In5AlPSb5 (space group P1), substitutional Cd impurity at the In site (CdIn) (site 2 of 5), 1 in every 20 substituted / PET-OMAD-S+D3(BJ) (machine-learned potential) / substitution energy 0.33 eV
Ir5Co (space group P-62m), (10-10) surface, 8.1 Å film / r²SCAN (remark: not the ground state) / total magnetic moment per atom 0.41 μ_B/atom
AlB2-type yttrium diboride, substitutional Pt impurity at the Y site (PtY), 1 in every 18 substituted / r²SCAN / mean density of states in a window of roughly ±0.4 eV centred on EF 0.280 states/eV per atom
Ca3InGa (space group Cmcm) / r²SCAN / mean density of states in a window of roughly ±0.2 eV centred on EF 0.462 states/eV per atom
GdPt2Si2(100) surface (space group P4/nmm), 6.3-Å-thick slab / PBEsol / mean density of states in a window of roughly ±0.2 eV centred on EF 0.787 states/eV per atom / spin polarization ratio near the Fermi energy -5.37 % / largest on-site spin moment 6.987 μB
Sn3Ge7Si6 (space group Cm), neutral vacant Sn site (VSn) (site 2 of 3), supercell size: 32 atoms / r²SCAN / mean density of states in a window of roughly ±0.4 eV centred on EF 0.161 states/eV per atom
BaSr2Cu (space group R3m), substitutional Na impurity at the Sr site (NaSr) (site 1 of 2), 1 in every 14 substituted / HSEsol / mean density of states in a window of roughly ±0.4 eV centred on EF 0.838 states/eV per atom
Sr6Te3S2Se (space group C2) / BEEF-vdW (remark: doubtful: it includes the strain energy of another functional's geometry) / formation energy referenced to the C2/m phases of Sr6S5Se and Sr6Te5Se 36.70 meV/atom
YS2 (yttrium disulfide) (space group P-1) / HSE06 / volume 22.8 Å³ per atom
VRh3Ga2 (space group P4/mmm), substitutional In impurity at the Ga site (In_Ga), 1 in every 8 substituted / r²SCAN / unit-cell edge length a 2.866 Å / unit cell dimension c 10.05 Å / average bond length at the dopant site (12 nearest neighbors) 2.745 Å / ΔV_atom/V_atom 1.958 %
YCoSi(100) surface (space group P4/nmm), 7.8-Å-thick slab / r²SCAN / E_vac − EF 3.37 eV
SrAl4O7 (space group C2/c), Ni substituting for Al (site 1 of 2), 1 in 8 / PBEsol+DMFT / highest long-lived on-site d-electron moment in the paramagnetic (PM) phase 2.685 μB / largest instantaneous d-electron local moment 2.732 μB
Co3Al (space group P-6m2) / r²SCAN / calculated band-gap energy 0.00 eV
SrCa3FePtO8 (space group Amm2) / r²SCAN / theoretical density 5.469 g/cm3 / ⟨dNN⟩ 2.037 Å / unit-cell edge length a 5.474 Å / b-axis lattice constant 5.420 Å / unit cell dimension c 12.01 Å / Sr–neighbour distance averaged over the 9 closest atoms 2.649 Å
Hf3GeCN (space group P-3m1), As substituting for Ge, 1 in 6 / r²SCAN / mean density of states in a window of roughly ±0.4 eV centred on EF 0.329 states/eV per atom
SrIr2B2 (space group Fddd), substitutional Al impurity at the B site (AlB), 1 in every 12 substituted / optB88-vdW / mean density of states in a window of roughly ±0.4 eV centred on EF 0.203 states/eV per atom
BaInP (space group P4/nmm) / PBEsol / unit-cell edge length a 4.507 Å / unit cell dimension c 9.352 Å / theoretical density 4.949 g/cm3 / ⟨dNN⟩ 2.706 Å / Ba–neighbour distance averaged over the 5 closest atoms 3.193 Å
Ag2HgGeSSe3 (space group Cm) / PET-MAD-S 1.6+D3(BJ) (machine-learned potential) / lowest zone-centre optic mode frequency (negative when imaginary) 20.55 1/cm
LaIrAuGa2(100) surface (space group P4/nmm), 6.4-Å-thick slab / v2-sregTM / E_vac − EF 3.96 eV
Hf5S6Se4 (space group C2/m), substitutional I impurity at the Se site (ISe) (site 1 of 2), 1 in every 12 substituted / PBEsol (remark: doubtful: it includes the strain energy of another functional's geometry) / substitution energy 0.17 eV
Ga2SeS (space group P2/m), two-dimensional crystal, 1 monolayer / LDA / cleaving energy 0.16 J m-2
Ag2Te2Se(100) surface (space group C2/m), 10.4-Å-thick slab / mBEEF / mean density of states in a window of roughly ±0.2 eV centred on EF 0.398 states/eV per atom
Y4Sb3 (space group I-43d), In substituting for Sb, 1 in 12 / PBEsol / mean density of states in a window of roughly ±0.4 eV centred on EF 0.845 states/eV per atom
Ir2PtCuAl8 (space group P422), neutral vacant Ir site (VIr) (next to 8 Al and 2 Cu), 24-atom supercell, referenced to the pure elements / LDA (remark: doubtful: it includes the strain energy of another functional's geometry) / defect formation energy 2.84 eV
Ti10Ga6N (space group P-31m), substitutional Al impurity at the Ga site (AlGa), with 16.7% aluminum / WC / mean density of states in a window of roughly ±0.4 eV centred on EF 0.955 states/eV per atom
double perovskite La2ZnRhO6(010) surface, 5.7-Å-thick slab / HSE06 (remark: doubtful: this k-mesh is coarse for a metal) / CBM depth below vacuum 4.36 eV
Li2MnF5 (space group C2/c), neutral Li interstitial, 32-atom cell / r²SCAN / calculated HOMO-LUMO gap 0.213 eV
Ru4Al3B2 (space group P4/mmm), neutral vacant Al site (VAl) (next to 8 Ru), supercell size: 36 atoms / LDA / mean density of states in a window of roughly ±0.4 eV centred on EF 0.438 states/eV per atom
CaYSe2 (space group R-3m), substitutional Cl impurity at the Se site (ClSe), 1 in every 14 substituted / AM05 (remark: doubtful: it includes the strain energy of another functional's geometry) / substitution energy 1.06 eV
monazite-type strontium selenate(001) surface, 6.9-Å-thick slab / MACE-MPA-0 (machine-learned potential) / surface energy σ 0.38 J m-2
imiterite (Ag2HgS2) (space group P21/c), (100) surface, 11.6 Å film / HSE06 / surface energy σ 0.35 J m-2
rhombohedral bismuth selenide, substitutional Sc impurity at the Bi site (ScBi), with 12.5% scandium / r2SCAN+rVV10 / unit-cell edge length a 4.116 Å / unit cell dimension c 29.14 Å / average bond length at the dopant site (6 nearest neighbors) 2.760 Å / ΔV_atom/V_atom -1.768 %